At the DFT-PBEsol level, the (110) surface of TaW (Fd-3m) (4.5 Å film) shows a workfunction of 4.65 eV.